Computed values

SrPt3O6 (Cmmm) was studied in DFT-r2SCAN, where its total magnetic moment per atom equals 0.00 Bohr magnetons per atom. B1 MgO was studied in time-dependent r2SCAN, where its main EELS peak energy (TDDFT) equals 23.8 eV. ZnSb2O6 (P42/mnm) was studied in DFT-r2SCAN, where its bulk modulus K equals 195 GPa. Y₂ZrO₅ (C2/c) was studied in an optimally tuned hybrid with spin-orbit coupling, where its calculated electronic band gap equals 5.58 eV.